Computed values

## PClF₂ (P1̄, triclinic)
r2SCAN+D4 results
calculated E_gap: 4.64 eV